Simulation summary

Crystal, Theory, Interface distance d_int [angstrom]
Rh(001) on Sn-ended CaSnO3(010) (orthorhombic perovskite structure), r2SCAN+rVV10, 1.96